Calculated properties

We ran B3LYP-D4/C-PCM on intermediate 1 for NH3-assisted Si-N hydrolysis of Si(NHSiH3)F2-NHSiH3 (Si3N4 cluster model) in water (3 further explicit waters, etchant at 1 mol/L, associative path; at this point: adduct) and found that its r(Si–N_leaving) is 1.734 Å, its Si–O bond distance (new bond) is 1.711 Å and its angle between the newly bound group and the leaving group at the reaction center is 118 °.

We ran binary-encounter-Bethe (BEB) theory on G0W0 levels//ωB97X-D3(BJ) on gaseous GaCl2(NH3) (name: amminedichlorogallium) (remark: not checked against measurements) and found that its incident electron energy at maximum ionization cross section is 70 eV.